First-principles data

Pt8Ta (I4/mmm, #139), +1.6% uniaxial strain along [100], other dimensions held; PET-OMat-S (machine-learned potential); lowest ω_opt(Γ) (< 0 if imaginary): 82.16 cm⁻¹
NbZr2TiN4 (Pmm2); PBEsol (remark: without LO-TO splitting); maximum zone-center phonon frequency (no LO-TO splitting): 670 cm⁻¹
Ag4CuAu3Sb4 (I-42m); HSE06; calculated energy gap: 0.0 eV
Cd3Te4Zn (I-42m, #121); PET-OMAD-S (machine-learned potential); mean κ_lat (T = 300 K): 4.987 W m-1 K-1; lattice contribution to the thermal conductivity normal to the c axis at 300 K: 5.104 W m-1 K-1; c-axis lattice thermal conductivity at 300 K: 4.753 W m-1 K-1; mean phonon thermal conductivity κph at 300 K, excluding phonon-isotope scattering: 5.059 W m-1 K-1
CaGeTe2 (P4/mmm, #123); PBEsol (remark: without LO-TO splitting); maximum zone-center phonon frequency (no LO-TO splitting): 207 cm⁻¹
C3NbTiW (P3m1, #156); PBEsol; lowest ω_opt(Γ) (< 0 if imaginary): 77.87 cm⁻¹
PRu2SiSr (I4mm, #107); MS1; cell volume per atom: 18 Å³/atom
CdCuMgSe4Zn (I-4, #82), at 6 GPa; optB86b-vdW; DOS near EF (about ±0.2 eV): 0.581 states/eV per atom